- trigonal BaYZn$_2$Ge$_2$ (P-3m1, #164), spin-orbit: if heavy: r²SCAN logarithmically averaged phonon energy ħω_log 10.7 meV, clean-limit λ$_L$ (r2SCAN, SOC-corrected where applicable) 79 nm, ξ$_{clean}$ (r²SCAN, incl. spin-orbit coupling correction, if any) 156 nm, relative spread of the superconducting gap over the Fermi surface (r2SCAN, with any SOC correction) 53 %, r2SCAN λ⟨ω²⟩ with spin-orbit correction where applied 94 meV²
- orthorhombic Sc$_3$O$_2$N (Immm, #71): r²SCAN logarithmically averaged phonon energy ħω_log 39.6 meV, defect-free London length λ$_L$ with the r2SCAN functional 39 nm, r2SCAN superconducting coherence length in the clean limit 603 nm, relative width of the superconducting gap distribution on the Fermi surface (r2SCAN functional) 53 %, r2SCAN product λ⟨ω²⟩ of EPC constant and mean square phonon frequency 787 meV²
- rhombohedral Ca$_2$Rh$_3$Ge (R-3m, #166): GGA-PBEsol logarithmically averaged phonon energy ħω_log 14.7 meV, intrinsic London penetration depth 57 nm, superconducting coherence length in the clean limit 3777 nm, twice the first moment of the Eliashberg function α²F(ω) 98 meV²
- monoclinic Na$_3$BaGe$_3$ (C2/m, #12), spin-orbit: if heavy: r²SCAN logarithmically averaged phonon energy ħω_log 12.2 meV, r2SCAN λ⟨ω²⟩ with spin-orbit correction where applied 55 meV²